Simulation summary

NiSi, slab cut parallel to the (001) plane, ca. 11 Å thick, outermost nickel exchanged for platinum by DFT-PBEsol => density of states within about 0.2 eV of the Fermi level 0.323 states/eV per atom
tetragonal AlP (space group I-4m2), Pb_Al, biaxial ε∥ = -0.8% on (001), 6.25% Pb by B3LYP => computed widest gap near the Fermi level 1.500 eV, computed gap between filled and empty levels 0.000 eV [experimental value: undoped AlP (F-43m): band gap = 2.45 eV (300 K)]
orthorhombic WTa (space group Cmmm), (010) slab, film thickness 13.7 Å by DFT-PBEsol => mean distance to the nearest neighbour 2.735 Å, distance between the film's outermost nuclei 11.46 Å, shortest distance between two atoms 2.676 Å
orthorhombic NbPt2Si3 (space group Pmc2_1), Nb_i^×, supercell size: 24 atoms, reference: pure elements by DFT-PBEsol (remark: doubtful: it includes the strain energy of another functional's geometry) => defect formation energy 2.95 eV